Calculated properties

| Formula | Case | Method | Remark | ¹¹⁵In NMR quadrupolar coupling parameter C_Q [MHz] | Electric field gradient asymmetry parameter |
|---|---|---|---|---|---|
| a-InGaZnO4 (low density, 5.24 g/cc) | In atom (with a share of the trapped electrons; neighbours O at 2.03, 2.19 and 2.20 Å; nearest metal In at 2.77 Å; 1.98 Å from the defect) at an O vacancy (charge 0; the missing O was bonded to 3 In and 1 Zn; nearest metals In at 1.5 Å, In at 2.0 Å, Zn at 2.8 Å, In at 2.8 Å and In at 3.3 Å) | r2SCAN meta-GGA | such values missed their lab check, which had only other elements; a learned potential made the glass | -400 | 0.16 |